Crystal; Symmetry; Functional; Refractive index at 589 nm with excitons
Lu₆O₁₂Te; #148; HSE06+BSE; 1.988